calcium manganese selenide (Ca2MnSe3) (Cmcm), (001)-layered antiferromagnetic order by LDA → largest atomic spin magnetic moment 3.970 μ_B
intermetallic Ti2Ag3 (I4/mmm), at 15 GPa by AM05 → electronic density of states near the Fermi level (within about 0.2 eV) 1.191 states/eV per atom, spin polarization around the Fermi energy -4.01 %, largest atomic spin magnetic moment 0.148 μ_B
hafnium cobalt nickel silicide (HfCoNiSi2) (Cccm), +1.2% equibiaxial strain in (001) by r2SCAN → electronic density of states near the Fermi level (within about 0.2 eV) 0.537 states/eV per atom, E_strained − E_unstrained 4.579 meV per atom, average in-plane normal stress (+ tensile, − compressive) 4.719 GPa
intermetallic Zr3Ru2Pt (P4/mmm), +1% equibiaxial strain in (001) by PET-OMat-S (machine-learned potential) → atomic volume 18.1 Å3/atom
Cd3MgSeTe3 (Amm2) by r2SCAN → hole effective mass (harmonic mean over directions) 0.285 m_e
AlB2-type B2Hf by PBEsol (remark: without LO-TO splitting) → highest-frequency Γ mode without LO–TO splitting 823 1/cm
N-Nb2O5 (C2/m) by HSE06 → electron effective mass 0.66 m_e [experiment: Nb2O5 (α): electron mass = 4 m_e (oxygen-deficient, n-type, Seebeck effect)]
Al8As3P5 (Amm2) by mTASK → electron effective mass 0.31 m_e